Simulation summary

Calculations on a nearest-neighbor Va_In–Va_O pair in bixbyite indium oxide (charge 0, spin 1/2, on the In site with 6 O at a mean 2.19 Å, about C1 symmetry, nucleus: In with 6 O at 2.09 to 2.22 Å, 2.17 Å from the atom with the most spin) with hybrid DFT (HSE06) (remark: this charge is never the stable one) yield a CQ(¹¹⁵In) of -167 MHz, a nuclear quadrupole coupling asymmetry η of 0.29, a spin-up minus spin-down electron count in the atom's Voronoi cell of -0.008 electrons, a spin-up minus spin-down s occupation in the atom's PAW sphere of -0.004 electrons, an atomic p spin population ρp (PAW sphere) of -0.007 electrons and a Nd↑ − Nd↓ in the atom's PAW sphere of -0.001 electrons.
With hybrid DFT (HSE06), we obtain for a vacancy of Zn in InGaZnO4 [P2/m] (Ga and Zn ordered in rows, charge +1, spin 1/2, about C1 symmetry, nucleus: In with 6 O at 2.09 to 2.37 Å, 2.37 Å from the atom with the most spin) (remark: the state is in doubt) a CQ(¹¹⁵In) of 208 MHz, a nuclear quadrupole coupling asymmetry η of 0.58, a spin-up minus spin-down electron count in the atom's Voronoi cell of 0.006 electrons, a spin-up minus spin-down s occupation in the atom's PAW sphere of -0.002 electrons, an atomic p spin population ρp (PAW sphere) of 0.002 electrons and a Nd↑ − Nd↓ in the atom's PAW sphere of 0.006 electrons.